{"compound": "FeCo3B4", "space_group": "Cm", "method": "PBEsol", "density of states within about 0.4 eV of the Fermi level [states/eV per atom]": 0.590, "spin polarisation near the Fermi level [%]": -12.18, "shear modulus (Hill average) [GPa]": 151.2, "Young's modulus (Hill average) [GPa]": 392.0, "highest zone-centre vibration of the computed cell [cm⁻¹]": 675.9, "largest spin moment on one atom [μB]": 0.487}
{"compound": "AgCu8In3", "space_group": "Cm", "method": "HSE12s", "density of states within about 0.4 eV of the Fermi level [states/eV per atom]": 0.309}
{"compound": "V4SiSb2", "space_group": "C2/c", "method": "r2SCAN+D3(BJ)+SOC", "density of states within about 0.4 eV of the Fermi level [states/eV per atom]": 0.781}
{"compound": "MgSc5Pt4", "space_group": "P4/mmm", "system": "neutral vacant scandium site (Va_Sc) (site 2 of 3), 40-atom supercell", "method": "r2SCAN", "remark": "doubtful: a label or description may not fit the structure that was computed", "density of states within about 0.4 eV of the Fermi level [states/eV per atom]": 0.649}
{"compound": "TiV2Sn", "space_group": "P42/mmc", "system": "neutral Ti vacancy, 32-atom cell", "method": "HISS", "density of states within about 0.4 eV of the Fermi level [states/eV per atom]": 0.711}
{"compound": "Fe7Ni2", "space_group": "P-3m1", "system": "copper at the nickel position (Cu_Ni), 1/8 substitution", "method": "r2SCAN", "density of states within about 0.4 eV of the Fermi level [states/eV per atom]": 0.686, "spin polarisation near the Fermi level [%]": -60.76, "net spin moment of the cell [μB]": 82.3, "largest spin moment on one atom [μB]": 2.917}
{"compound": "In4Bi3", "space_group": "R-3", "system": "neutral In vacancy (site 2 of 3), 28-atom cell", "method": "r2SCAN+SOC", "density of states within about 0.4 eV of the Fermi level [states/eV per atom]": 0.402}
{"compound": "Sc6NiGa2", "space_group": "P-62m", "system": "neutral vacant scandium site (Va_Sc) (13-fold site), 27-atom supercell", "method": "r2SCAN", "remark": "doubtful", "density of states within about 0.4 eV of the Fermi level [states/eV per atom]": 0.826, "spin polarisation near the Fermi level [%]": 32.50, "net spin moment of the cell [μB]": 7.189, "largest spin moment on one atom [μB]": 0.406}
{"compound": "Ca3CrN3", "space_group": "Cmcm", "system": "neutral vacant calcium site (Va_Ca) (site 1 of 2), 28-atom supercell", "method": "HSE06", "density of states within about 0.4 eV of the Fermi level [states/eV per atom]": 0.003, "net spin moment of the cell [μB]": 2}
{"compound": "La2Ir2Ni", "space_group": "C2/m", "system": "neutral vacant iridium site (Va_Ir), 30-atom supercell", "method": "HSE06", "density of states within about 0.4 eV of the Fermi level [states/eV per atom]": 0.449}
{"compound": "PdPtNi2Si2", "space_group": "P21/m", "method": "N12", "density of states within about 0.4 eV of the Fermi level [states/eV per atom]": 0.197}
{"compound": "Sr4RuMnO8", "space_group": "Cmmm", "system": "sulfur at the oxygen position (S_O) (next to 1 Mn), 1/16 substitution", "method": "r2SCAN", "remark": "not the ground state; doubtful", "density of states within about 0.4 eV of the Fermi level [states/eV per atom]": 0.158, "spin polarisation near the Fermi level [%]": -28.12, "net spin moment of the cell [μB]": 12.08, "largest spin moment on one atom [μB]": 2.964}
{"compound": "LaY5As6", "space_group": "C2/m", "system": "neutral Y vacancy (site 2 of 3), 36-atom cell", "method": "r2SCAN", "density of states within about 0.4 eV of the Fermi level [states/eV per atom]": 0.279}
{"compound": "Y4Bi3", "space_group": "I-43d", "method": "HSE06", "density of states within about 0.4 eV of the Fermi level [states/eV per atom]": 0.860}
{"compound": "TaMo2ReSe8", "space_group": "Pmm2", "method": "vdW-DF-C09", "density of states within about 0.4 eV of the Fermi level [states/eV per atom]": 0.431, "largest spin moment on one atom [μB]": 0.000}
{"compound": "ScSbSeTe2", "space_group": "C2/m", "system": "neutral vacant tellurium site (Va_Te) (next to 3 Sb), 30-atom supercell", "method": "r2SCAN", "density of states within about 0.4 eV of the Fermi level [states/eV per atom]": 0.199}
{"compound": "La2Ni4AuSb3", "space_group": "P-4m2", "system": "Hg substituting for Au, 1 in 4", "method": "PBEsol", "density of states within about 0.4 eV of the Fermi level [states/eV per atom]": 0.585}
{"compound": "Tl5Te3", "space_group": "I4/mcm", "system": "neutral antisite thallium on the tellurium sublattice (Tl_Te) (8-fold site), 32-atom supercell", "method": "r2SCAN", "density of states within about 0.4 eV of the Fermi level [states/eV per atom]": 0.175}
{"compound": "L12 NbRu3", "system": "rhenium at the niobium position (Re_Nb), 1/8 substitution", "method": "AM05", "density of states within about 0.4 eV of the Fermi level [states/eV per atom]": 1.063}
{"compound": "MnPdNi", "space_group": "P-6m2", "method": "HSE06", "density of states within about 0.4 eV of the Fermi level [states/eV per atom]": 0.297, "spin polarisation near the Fermi level [%]": -29.82, "largest spin moment on one atom [μB]": 4.221}
{"compound": "Y4SnSbS2", "space_group": "P2/m", "method": "r2SCAN", "density of states within about 0.4 eV of the Fermi level [states/eV per atom]": 0.303, "shear modulus (Hill average) [GPa]": 43.46, "Young's modulus (Hill average) [GPa]": 108.2, "Poisson's ratio (Hill average)": 0.244, "longitudinal speed of sound in a polycrystal [km/s]": 4.899, "transverse speed of sound in a polycrystal [km/s]": 2.849}
{"compound": "SrMgAl3", "space_group": "I-4m2", "system": "neutral Al vacancy (4-fold site), 45-atom cell", "method": "r2SCAN", "density of states within about 0.4 eV of the Fermi level [states/eV per atom]": 0.323}
{"compound": "Ta2MoN3", "space_group": "Pmc21", "method": "HISS", "density of states within about 0.4 eV of the Fermi level [states/eV per atom]": 0.321}
{"compound": "In8N5P3", "space_group": "Pm", "method": "HSE06", "density of states within about 0.4 eV of the Fermi level [states/eV per atom]": 0.051}